Crystal & Space group & Case & Functional & Nearest-neighbor distance averaged over all atoms [Å] & Vertical distance between the film's topmost and bottommost nuclei [Å] & Shortest interatomic distance d$_{min}$ [Å] \\
\hline
Ga-I & - & (001) surface plane, t$_{film}$ = 9.0 Å & PBEsol & 2.513 & 6.652 & 2.509 \\
BiSbSe$_3$ & #62 & (100) surface plane, t$_{film}$ = 11.6 Å & PBE & 2.718 & 11.76 & 2.589 \\
NiAl & P213 & (001) surface, 6.9 Å film & PBE & 2.401 & 5.362 & 2.371 \\
LaO$_2$Rb & #166 & (11$\bar{2}$0) surface plane, t$_{film}$ = 7.5 Å & PBE & 2.411 & 5.948 & 2.240 \\
CoGe$_2$Ir & #4 & (100) surface plane, t$_{film}$ = 14.2 Å & PBEsol & 2.380 & 13.72 & 2.300 \\
AlGa$_5$N$_6$ & #157 & (10$\bar{1}$0) surface plane, t$_{film}$ = 4.8 Å & PBE & 1.876 & 3.289 & 1.854 \\
chalcopyrite CuInS$_2$ & #122 & (110) surface plane, t$_{film}$ = 3.9 Å & PBE & 2.328 & 2.538 & 2.230 \\
GeSiTi & #22 & (110) surface plane, t$_{film}$ = 6.3 Å & PBEsol & 2.456 & 5.934 & 2.407 \\